Calculated properties

HfTi2 [P6/mmm] by r²SCAN => unscreened Drude plasma energy 2.61 eV, lowest principal unscreened plasma frequency 2.53 eV, lowest volume plasmon energy Ep 8.84 eV, solar absorptivity of the opaque material 41 %, visible light transmittance of a 10 nm film 18 %, spectral width of the hyperbolic regime 0.00 eV
Pd5 Sn2 [Cccm] by r²SCAN => unscreened Drude plasma energy 3.89 eV, lowest principal unscreened plasma frequency 3.45 eV, −ε′/ε″ (633 nm) 0.38, solar absorptivity of the opaque material 36 %, visible light transmittance of a 10 nm film 27 %, spectral width of the hyperbolic regime 0.00 eV
ZrBi2 [C2/m] by r2SCAN+rVV10 => unscreened Drude plasma energy 2.63 eV, lowest principal unscreened plasma frequency 2.23 eV, lowest volume plasmon energy Ep 15.67 eV, solar absorptivity of the opaque material 45 %, visible light transmittance of a 10 nm film 21 %, spectral width of the hyperbolic regime 0.00 eV
ZrNiRhCu [Pmmm] by r²SCAN => unscreened Drude plasma energy 2.76 eV, lowest principal unscreened plasma frequency 2.62 eV, lowest volume plasmon energy Ep 14.52 eV, solar absorptivity of the opaque material 41 %, visible light transmittance of a 10 nm film 9 %, spectral width of the hyperbolic regime 0.00 eV
C1 S3 Y4 [Cmmm] by r²SCAN => unscreened Drude plasma energy 3.73 eV, lowest principal unscreened plasma frequency 3.63 eV, lowest volume plasmon energy Ep 17.38 eV, solar absorptivity of the opaque material 55 %, visible light transmittance of a 10 nm film 67 %, spectral width of the hyperbolic regime 0.00 eV
Ca3Mg4Ga4 [Immm] by r²SCAN => unscreened Drude plasma energy 3.91 eV, lowest principal unscreened plasma frequency 3.46 eV, lowest volume plasmon energy Ep 12.13 eV, solar absorptivity of the opaque material 39 %, visible light transmittance of a 10 nm film 17 %, spectral width of the hyperbolic regime 0.00 eV
Mn2AlSi [I4/mmm] by r²SCAN => unscreened Drude plasma energy 3.99 eV, lowest principal unscreened plasma frequency 3.62 eV, lowest volume plasmon energy Ep 19.10 eV, solar absorptivity of the opaque material 47 %, visible light transmittance of a 10 nm film 22 %, spectral width of the hyperbolic regime 0.00 eV
AgZn8 [C2/m] by r²SCAN => unscreened Drude plasma energy 7.24 eV, lowest principal unscreened plasma frequency 6.77 eV, lowest volume plasmon energy Ep 11.96 eV, −ε′/ε″ (633 nm) 0.46, solar absorptivity of the opaque material 24 %, visible light transmittance of a 10 nm film 9 %